{"compound": "Sc7P3", "space_group": "P63mc", "system": "(10-10) surface, ending in Sc over 2 Sc", "method": "r²SCAN", "direction-averaged surface stress (tensile positive) [N/m]": -0.1}
{"compound": "Tb2Al3Si2(010) surface", "space_group": "#12", "system": "outermost layer Tb2Al3Si2, subsurface Tb2Al3Si2", "method": "r²SCAN", "direction-averaged surface stress (tensile positive) [N/m]": 2.3}
{"compound": "Sc2Fe3Al(10-10) surface", "space_group": "#194", "system": "outermost layer Sc2Fe, subsurface 2 Fe", "method": "r²SCAN", "direction-averaged surface stress (tensile positive) [N/m]": 0.1}
{"compound": "Pt2RhSb(111) surface", "space_group": "#123", "system": "outermost layer Pt2RhSb, subsurface Pt2RhSb", "method": "r²SCAN", "direction-averaged surface stress (tensile positive) [N/m]": 4.4}
{"compound": "GdTiO3(100) surface", "space_group": "#62", "system": "outermost layer 2 O, subsurface Gd", "method": "r²SCAN", "direction-averaged surface stress (tensile positive) [N/m]": 1.4}
{"compound": "W2Ga5(100) surface", "space_group": "#127", "system": "outermost layer a half-occupied layer of Ga, subsurface Ga and W", "method": "r²SCAN", "direction-averaged surface stress (tensile positive) [N/m]": 2.2}
{"compound": "Rb2SnAs2(110) surface", "space_group": "#72", "system": "outermost layer Rb, subsurface As", "method": "r2SCAN+rVV10", "direction-averaged surface stress (tensile positive) [N/m]": 0.1}
{"compound": "ZnAu2F8(010) surface", "space_group": "#14", "system": "outermost layer F, subsurface AuF2 (out of AuF3), F (out of AuF3) and Zn", "method": "r²SCAN", "direction-averaged surface stress (tensile positive) [N/m]": 0.0}
{"compound": "Ti3VC3(010) surface", "space_group": "#63", "system": "outermost layer V, subsurface Ti2C3", "method": "r²SCAN", "direction-averaged surface stress (tensile positive) [N/m]": 1.9}
{"compound": "Cd3Te2Se(010) surface", "space_group": "#9", "system": "outermost layer Cd2TeSe, subsurface Cd", "method": "r2SCAN+rVV10", "direction-averaged surface stress (tensile positive) [N/m]": 0.2}
{"compound": "TmNiGa2", "space_group": "Cmcm", "system": "(010) surface, ending in Tm over 2 Ga", "method": "r²SCAN", "direction-averaged surface stress (tensile positive) [N/m]": 0.6}
{"compound": "BaLa2Ta2N6(101) surface", "space_group": "#139", "system": "outermost layer TaN, subsurface N", "method": "r²SCAN", "direction-averaged surface stress (tensile positive) [N/m]": 2.3}
{"compound": "Sr13Rh2(10-3) surface", "space_group": "#2", "system": "outermost layer Sr, subsurface Sr11Rh2", "method": "r²SCAN", "direction-averaged surface stress (tensile positive) [N/m]": 0.3}
{"compound": "Sn3Te2S(001) surface", "space_group": "#71", "system": "outermost layer a half-occupied layer of SnS, subsurface Sn", "method": "r2SCAN+rVV10", "direction-averaged surface stress (tensile positive) [N/m]": 0.0}
{"compound": "TmNiB4(010) surface", "space_group": "#55", "system": "outermost layer 2 B, subsurface Tm", "method": "r²SCAN", "direction-averaged surface stress (tensile positive) [N/m]": 2.4}
{"compound": "cadmium sulfide(10-10) surface", "space_group": "#186", "system": "outermost layer CdS, subsurface CdS", "method": "r2SCAN+rVV10", "direction-averaged surface stress (tensile positive) [N/m]": 0.0}
{"compound": "Mn3As(010) surface", "space_group": "#63", "system": "outermost layer Mn, subsurface As", "method": "r²SCAN", "direction-averaged surface stress (tensile positive) [N/m]": 0.9}
{"compound": "Ta5As4(110) surface", "space_group": "#87", "system": "outermost layer TaAs, subsurface As", "method": "r²SCAN", "direction-averaged surface stress (tensile positive) [N/m]": -0.5}
{"compound": "BiSbS3(001) surface", "space_group": "#62", "system": "outermost layer S, subsurface Sb", "method": "r2SCAN+rVV10", "direction-averaged surface stress (tensile positive) [N/m]": 0.1}
{"compound": "LaY2Cu2Al7", "space_group": "R-3m", "system": "(01-12) surface, ending in CuAl2 over Y", "method": "r²SCAN", "direction-averaged surface stress (tensile positive) [N/m]": 1.3}
{"compound": "Y2CuO4(311) surface", "space_group": "#64", "system": "outermost layer a half-occupied layer of O, subsurface 2 O and O", "method": "r²SCAN", "direction-averaged surface stress (tensile positive) [N/m]": 2.2}
{"compound": "Sc3Si(001) surface", "space_group": "#86", "system": "outermost layer Sc (out of ScSi), subsurface Si (out of ScSi) and 2 Sc", "method": "r²SCAN", "direction-averaged surface stress (tensile positive) [N/m]": 0.5}
{"compound": "K2CuCl4·2H2O(101) surface", "space_group": "#136", "system": "outermost layer H, subsurface Cl", "method": "r²SCAN", "direction-averaged surface stress (tensile positive) [N/m]": 0.4}
{"compound": "SrPd2Sb2(101) surface", "space_group": "#129", "system": "outermost layer a half-occupied layer of Sr, subsurface a half-occupied layer of Sr and PdSb", "method": "r²SCAN", "direction-averaged surface stress (tensile positive) [N/m]": 0.9}